KLiMnO$_{2}$ (space group C2/m) by r²SCAN+U => compression modulus 60 GPa
K$_{3}$ErSi$_{3}$O$_{8}$(OH)$_{2}$ (space group Pnma) by r2SCAN => compression modulus 56 GPa
ScZrFeCo (space group F$\bar{4}$3m) by r2SCAN => compression modulus 113 GPa
IrAg$_{2}$Zn$_{8}$ (space group Immm) by r2SCAN => compression modulus 111 GPa
scandium disilicide (space group I4$_{1}$/amd) by r2SCAN => compression modulus 93 GPa
C$_{24}$H$_{30}$O$_{18}$P$_{6}$Tb$_{2}$ (space group P$\bar{1}$) by r²SCAN+rVV10 => compression modulus 19 GPa
Y$_{2}$PdZn$_{3}$Al$_{4}$ (space group P$\bar{4}$m2) by r2SCAN => compression modulus 92 GPa
wurtz-stannite Ag$_{2}$CdSnS$_{4}$ by r²SCAN+rVV10 => compression modulus 59 GPa
NiPt (space group I4/mmm) by r2SCAN => compression modulus 237 GPa
V2CP MAX phase (space group P63/mmc) by r2SCAN => compression modulus 238 GPa
NiPtSbO$_{6}$ (space group P4$_{2}$nm) by r²SCAN+U => compression modulus 211 GPa
Ca$_{2}$LaCu$_{2}$ (space group P4/mbm) by r2SCAN => compression modulus 38 GPa
BaYMg$_{6}$ (space group P$\bar{6}$m2) by r2SCAN => compression modulus 31 GPa
VNiPd$_{2}$ (space group I4/mmm) by r2SCAN => compression modulus 194 GPa
La$_{5}$Mo$_{2}$O$_{12}$ (space group P1) by r²SCAN+U => compression modulus 136 GPa
Zr$_{4}$P$_{3}$S (space group R$\bar{3}$m) by r2SCAN => compression modulus 130 GPa